ordered Si0.5Ge0.5 (space group P6_3mc, hexagonal) | GFN1-xTB (tight binding) | atomic volume 23 A^3/atom
Li6SiMoO8 (space group Pm, monoclinic) | PET-OMAD-S (machine-learned potential) | atomic volume 11 A^3/atom
GeBi2SeTe3 (space group Imm2, orthorhombic) | PET-OMat-S (machine-learned potential) | atomic volume 34 A^3/atom
Ba2TiTaO6 (space group P4/mmm, tetragonal) | MACE-MPA-0 (machine-learned potential) | atomic volume 14 A^3/atom
CeN2 (space group Fm-3m), at 6 GPa | PBEsol | atomic volume 13 A^3/atom
Zr3Nb3Ga2 (space group Pmm2, orthorhombic) | PET-MAD-S 1.6 (machine-learned potential) | atomic volume 19 A^3/atom
ordered GaP0.5As0.5 (space group P3m1, trigonal) | PBE | atomic volume 22 A^3/atom
lutetium niobate (LuNbO4) (space group P-4m2, tetragonal), at 12 GPa | MACE-MPA-0 (machine-learned potential) | atomic volume 11 A^3/atom